Calculated properties

[RPBE on r2SCAN geometries] cubic RuSi [Pm-3m, #221], osmium impurity atoms dissolved, element-rich limits at μi = μi(pure element) or where a vacancy formation energy reaches zero, other compounds neglected (remark: the same calculation in r2SCAN missed its lab check; may not be converged with the cell's size; this route is in doubt): equilibrium activation energy of diffusion by Si vacancies, from its most stable site (Ru-rich) = 4.70 eV, equilibrium activation energy of diffusion by Si vacancies, from its most stable site (Si-rich) = 6.11 eV
[rev-vdW-DF2] MeOH adsorbed on Pt(111), with a quarter layer of O in fcc hollows (2×2), coverage 0.94 per nm², intact: shortest bond from adsorbate O to surface Pt = 2.32 Å
[LAK with a full core hole on r2SCAN geometries] amorphous ternary oxide containing indium and gallium in a mole ratio of 1 to 2, O atom (neighbours Ga at 1.94 Å (which has 5 O), Ga at 2.03 Å (6 O), In at 2.16 Å (5 O), In at 2.36 Å (6 O)), undefected host, quenched structure no. 7, broadening width 1 eV, energies corrected to reproduce the experimental peak in ZnO (remark: not checked against measurements; a learned potential made the glass): peak cross-section of the O K-edge absorption (1st of 4 peaks) = 1.08 Mb, peak cross-section of the O K-edge absorption (2nd of 4 peaks) = 0.69 Mb, peak cross-section of the O K-edge absorption (3rd of 4 peaks) = 0.61 Mb, peak cross-section of the O K-edge absorption (4th of 4 peaks) = 0.30 Mb
[binary-encounter-Bethe (BEB) theory on G0W0 levels//ωB97X-D3(BJ)] gaseous SbCl2(NiPr2), name: dichloro(diisopropylamido)antimony (remark: not checked against measurements): total electron-impact ionization cross section at 10 eV = 0.234 Å², total electron-impact ionization cross section at 12 eV = 1.13 Å², total electron-impact ionization cross section at 15 eV = 4.64 Å², total electron-impact ionization cross section at 20 eV = 11.9 Å², total electron-impact ionization cross section at 30 eV = 22.1 Å², total electron-impact ionization cross section at 50 eV = 29.9 Å²
[r2SCAN-D4//ωB97X-D3(BJ)] reactant complex of the gas-phase protolysis Hf(N(CH3)2)3Cp + N2H4 → Hf(N(CH3)2)2(NH2NH)Cp + HN(CH3)2, in the singlet electronic state (remark: not checked against measurements): enthalpy at 298 K relative to the separated reactants = -39.6 kJ/mol
[HSE] beta-Ga2O3, Al–Mg complex (AlGa–MgGa), charge +1, spin 1, on the Ga site with 6 O at a mean 2.00 Å and the Ga site with 6 O at a mean 2.00 Å, about C1 symmetry, nucleus: Mg with 6 O at 1.96 to 2.16 Å, part of the defect, 2.14 Å from the atom with the most spin (remark: the isotropic part lacks core polarization): principal ²⁵Mg hyperfine value (smallest in size) = 1.70 MHz, principal ²⁵Mg hyperfine value (middle in size) = 1.91 MHz, principal ²⁵Mg hyperfine value (largest in size) = 2.20 MHz
[r²SCAN] cubic TiN [Fm-3m, #225], sheared along [1-10] on (111), cell otherwise free to relax (remark: past the first instability in r2SCAN): strain normal to the plane (at 21% shear strain) = 4.1 %, strain normal to the plane (at 24.5% shear strain) = 5.4 %, strain normal to the plane (at 28% shear strain) = 6.9 %
[HSE] N2 interstitial in amorphous In-Zn oxide with a cation ratio of In:Zn = 1:3, adjacent to a void, where the 0 charge state is an intact N2 molecule with one N coordinated to no cation and the other to Zn at 2.27 Å, EF at the conduction band edge, with respect to gaseous N2 (remark: a learned potential made the glass; not checked against measurements; without dispersion; one site in one model): formation energy (charge 0) = 1.48 eV
[r2SCAN+rVV10] α-cristobalite SiO2(101) with 4.9 single silanols per nm², Sb atom (in C6H18Cl2GeSbSi2; bonded to Ge and 2 Si) of the adsorbed product of the step O-GeCl3* + Sb(SiMe3)3 → O-GeCl2(Sb(SiMe3)2)* + SiMe3Cl (earlier: GeCl4 binds at O-H and loses Cl as HCl), coverage 0.61 per nm² (remark: the product may have lower forms): bond length Sb-Ge = 2.59 Å, shortest bond length Sb-Si = 2.61 Å, longest bond length Sb-Si = 2.62 Å, height above the adsorbate-free surface's top heavy atom = 1.4 Å
[r2SCAN+rVV10] wurtzite-structure Al0.75Sc0.25N with 6.25% cation-site occupancy by silicon and 2.08% charge-compensating metal-site vacancies, (0001) epitaxial film, biaxial strain of +2%, alloy modelled by one Al32Sc12Si3N48 SQS, spatially uniform P reversal passing through hexagonal BN-like layers: volume per cation site (at the transition state) = 20.41 Å³, c/a ratio (at the transition state) = 1.340, calculated band gap (at the transition state) = 2.22 eV
[r²SCAN] Bi-doped ZnO (P63mc, 6.25% of Zn sites substituted, 2.6×10²¹ cm⁻³), neutral dopants arranged periodically, cell fixed to the undoped r2SCAN cell (remark: the same calculation in HSE06 missed its lab check): change from spin-orbit coupling in the optical effective mass (undoped host with as many electrons in rigid bands) = 0.0 %
[TASK] O vacancy near the interface of SiO2 on Si3N4 (model 2), a-SiO2 side, 4.2 Å from interface 1, site with 2 Si nearest neighbors (remark: one site in one model; one charge is only metastable; the same calculation in HSE06 missed its lab check): transition level above valence band of amorphous Si3N4 (+2/0) = -1.19 eV, transition level above valence band of amorphous Si3N4 (+1/0) = -2.98 eV
[r²SCAN] amorphous 3:1:2 indium-gallium-zinc oxide, In atom (with a share of the trapped electrons; neighbours O at 2.18, 2.24 and 2.33 Å; nearest metal Zn at 3.04 Å; 1.95 Å from the defect) at an O vacancy holding one H (charge -1; as H on metal; the missing O was bonded to 3 In; nearest metals In at 1.9 Å, In at 2.2 Å, In at 2.2 Å, Zn at 3.5 Å and Zn at 3.5 Å) (remark: not checked against measurements; a learned potential made the glass; it may ionize in a larger cell; metals trap two of the electrons, and in HSE06 such forms are almost never as stable as charge +1; includes a lasting rearrangement of the glass; without the cell's charged background, about 0.2 eV higher per unit of positive charge; with the core hole its sign may differ): initial-state In 1s binding-energy shift (relative to its element's mean in the defect-free film) = -0.02 eV, initial-state In 1s binding-energy shift (relative to the same atom without the defect) = -0.17 eV
[PBEsol on r2SCAN geometries] trigonal Ta2C [P-3m1, #164], La diffusion via vacancies, replacing tantalum, with a tantalum-site vacancy as its partner (remark: not checked against measurements): solute-vacancy binding energy (positive if they attract) = 2.70 eV
[r2SCAN molecular dynamics] InGaZnO4, primary O recoil, layered Ga/Zn-ordered structure (b < a < c), PKA bonded to 2 Ga and 2 Zn, 182-atom supercell at 0 K, recoil along [0.54 1 0.46], 52° from aiming at a bonded neighbour, passing 1.1 Å from the In atom 4.6 Å ahead, one trajectory after a 14.3 eV recoil (remark: may be off, as a trajectory didn't conserve energy well): distance of the struck atom from its site (at 28.82 fs) = 2.73 Å, distance of the struck atom from its site (at 42.84 fs) = 3.26 Å, distance of the struck atom from its site (at 62.3 fs) = 3.44 Å, distance of the struck atom from its site (at 95.16 fs) = 4.10 Å, distance of the struck atom from its site (at 140.16 fs) = 3.97 Å, distance of the struck atom from its site (at 207.66 fs) = 3.98 Å
[G0W0@ωB97X-D3(BJ)//ωB97X-D3(BJ)] gaseous Te(NMe2)(OH), name: (dimethylamido)(hydroxo)tellurium: binding energy of occupied level 1 (counted from the highest, with levels of like energy grouped) = 8.1 eV
[rev-vdW-DF2] outward Cl diffusion at the mixed Mo/Si-terminated (110) surface of tetragonal MoSi2, Cl coverage 1.9 nm⁻², outward, lowest-energy site at 2.15–4.3 Å depth → lowest-energy surface site (remark: not checked against measurements; metastable, as a structure with a displaced host atom lies over 1 eV lower; a lower route may have been missed; the saddle leads to a state with a displaced host atom; not the effective barrier, as the route passes a lower minimum that would trap the atom): energy of the saddle point relative to the starting site (without zero-point energy) = 0.33 eV
[LAK on r2SCAN geometries] amorphous ternary oxide containing gallium and zinc in a mole ratio of 5 to 1, Ga atom (neighbours O at 1.82, 1.83, 1.88 and 1.96 Å; nearest metal Zn at 2.86 Å; 4.6 Å from the defect) at an O vacancy (charge +1; the missing O was bonded to 3 Ga; nearest metals Ga at 1.5 Å, Ga at 1.7 Å, Ga at 3.0 Å, Ga at 3.2 Å and Ga at 3.6 Å) (remark: not checked against measurements; a learned potential made the glass; the isotropic part lacks core polarization; this form is never the stable one in HSE06): isotropic ⁶⁹Ga hyperfine coupling = 28.4 MHz, principal ⁶⁹Ga hyperfine value (smallest in size) = 24.7 MHz, principal ⁶⁹Ga hyperfine value (middle in size) = 25.5 MHz, principal ⁶⁹Ga hyperfine value (largest in size) = 35.0 MHz
[r²SCAN] amorphous 3:1:1 indium-gallium-zinc oxide, O atom (bonded to 3 In and 1 Ga; to 2 In and 1 Ga without the defect; 2.31 Å from the defect) at an O vacancy (charge +2; the missing O was bonded to 2 In and 1 Ga; nearest metals Ga at 1.8 Å, In at 2.0 Å, In at 2.5 Å, In at 3.4 Å and Zn at 3.5 Å) (remark: not checked against measurements; a learned potential made the glass; includes a lasting rearrangement of the glass; without the cell's charged background, about 0.2 eV higher per unit of positive charge; with the core hole its sign may differ): initial-state O 1s binding-energy shift (relative to its element's mean in the defect-free film) = 0.73 eV, initial-state O 1s binding-energy shift (relative to the same atom without the defect) = 0.88 eV
[HSE] rutile GeO2, Ni substituting for Ge (NiGe) (remark: this method missed its lab check on levels): emission width at 300 K (hole capture at charge -2) = 0.71 eV
[LC-ωPBE-D3(BJ)/SMD//B3LYP-D4 with no outer waters] aqueous conversion of [Ru(C6H4O2)3]³⁻ (octahedral, doublet, ligand bound by 6 phenolic O) to [Ru(C6H4O2)2(C6H5O2)(OH)]³⁻ (octahedral, doublet, ligand bound by 5 phenolic O, protonated at phenolic O), balanced by liquid water; ligand, in any protonation state: catecholate (remark: not checked against measurements): standard Gibbs energy change at 25 °C = 14.6 kJ/mol
[r²SCAN] glassy In2O3, In atom (bonded to 5 O; 2.66 Å from the defect) at interstitial H (charge +1; as a hydroxyl; nearest metals In at 2.6 Å, In at 2.6 Å, In at 2.6 Å, In at 2.7 Å and In at 2.8 Å) (remark: such values missed their lab check, which had only other elements; a learned potential made the glass; the sign means little, as η is near 1): quadrupole coupling C_Q of ¹¹⁵In = 221 MHz, field-gradient asymmetry η = 0.93
[GGA-PBEsol] interfacial Pd at coincident Cu(111)/w-AlN(000-1) (N-terminated), 1 solute per 0.72 nm², 13:9 surface unit cell match, twist angle 13.9°, AlN strain -2.2% and -2.2% (remark: the same calculation in r2SCAN missed its lab check; an idealized interface, with no sites tried inside the AlN; the cell's two interfaces act on each other across the thin layer; the fracture surfaces are metastable; the conductor would break within itself first; includes a transfer of charge that parted faces wouldn't have): Rice-Wang change in the work of separation per solute atom (negative if embrittling) (solute on the AlN fracture surface) = 0.22 eV
[r²SCAN] amorphous 2:3:1 indium-gallium-zinc oxide, O atom (bonded to 1 In, 1 Ga and 1 Zn at 1.82 to 2.07 Å), sample 4, generated by quenching, no defect introduced (remark: such values missed their lab check; a learned potential made the glass; the sign means little, as η is near 1): quadrupole coupling C_Q of ¹⁷O = -5.47 MHz, field-gradient asymmetry η = 0.96
[HSE] Sr-doped, O-deficient Pca2_1 HfO2 with Sr on 3.12% of cation sites and O vacancies on 1.56% (charge-compensating) plus 3.12% (uncompensated) of the O sites, fully relaxed (zero stress), one Hf31SrO61 SQS realization, single ferroelectric domain, Voigt axes 1 ∥ long lattice vector and 3 ∥ P counted from fluorite (remark: not checked against measurements): piezoelectric constant e33 = -1.36 C/m², piezoelectric constant e31 = -1.59 C/m², piezoelectric constant e32 = -1.33 C/m², piezoelectric constant e15 = -0.30 C/m², piezoelectric constant e24 = 0.45 C/m²
[harmonic transition-state theory on RPBE//rev-vdW-DF2] reaction Ni(tmeda)Cl2* → Ni(CH3N(CH3)CH2CHN(CH3)CH3)Cl2* + H* on Al-terminated NiAl(100), tmeda: tetramethylethylenediamine (remark: may be bound too weakly, as this method favours another spin; the barrier may be far too high, as the path may not begin at the reactant's lowest pose; it probably has a faster way to split): log10 of the forward rate constant in s⁻¹ (200 °C) = 3.6, log10 of the forward rate constant in s⁻¹ (300 °C) = 5.6, log10 of the forward rate constant in s⁻¹ (400 °C) = 7.0, log10 of the backward rate constant in s⁻¹ (300 °C, per site at unit coverages) = 3.0, log10 of the reaction probability per collision from the gas (300 °C) = 0.0
[HSE] tetragonal HfO2 in P42/nmc with La at 12.5% and Si at 6.25% of the cation sites and O vacancies at 3.12% of the O sites for charge neutrality, cell and ions relaxed to zero stress, single Hf26La4Si2O62 SQS cell (remark: not checked against measurements; the tetragonal cell is distorted, and is tetragonal only on average): mean optical permittivity = 4.24
[rev-vdW-DF2] reaction Zr(N(CH3)2)2* → Zr(N(CH3)2)* + N(CH3)2* on Al-terminated D023-ZrAl3(110) (remark: this method puts whole depositions too far uphill): reaction energy (each species adsorbed separately) = -0.01 eV
[HSE] N on O's site with added H near the interface of amorphous SiO2 on amorphous InGaZnO4, 6.5 Å into the amorphous InGaZnO4 from interface 1 (remark: one site in one model; the passivant doesn't stay bonded at the defect): net spin moment (charge state +3) = 1 μB, largest Hirshfeld spin of one atom, on N (charge state +3) = 0.61 μB
[DD-PBE0 on HSE06 geometries] anatase TiO2, Co substituting for Ti (CoTi), charge +1, spin 1, about Cs symmetry, nucleus: Ti with 6 O at 1.93 to 1.97 Å, 3.72 Å from the atom with the most spin (remark: a lower, rearranged state exists): net spin on the atom (in its Voronoi cell) = 0.003 electrons
[HSE06 on r2SCAN geometries] amorphous In-Ga-Zn oxide (In:Ga:Zn = 1:3:6), O atom (bonded to 4 Zn; 3.41 Å from the defect) at an O vacancy (charge 0; the missing O was bonded to 1 Ga and 2 Zn; nearest metals Zn at 1.3 Å, Ga at 1.6 Å, Ga at 2.8 Å, Zn at 2.9 Å and Zn at 3.4 Å) (remark: such values missed their lab check; a learned potential made the glass): quadrupole coupling C_Q of ¹⁷O = 3.14 MHz
[DD-RSH-CAM] ferroelectric LiTaO3 [R3c, #161], Pt substituting for Ta (PtTa) (remark: a charge may not be stable): zero phonon line (electron capture at charge 0) = 4.17 eV, relaxation energy (electron capture at charge 0) = 1.43 eV, mean phonon energy (electron capture at charge 0) = 58 meV, lower bound on the Huang Rhys factor (electron capture at charge 0) = 24.7, classical barrier to nonradiative capture (electron capture at charge 0) = 1.32 eV, emission peak if radiative (electron capture at charge 0) = 2.75 eV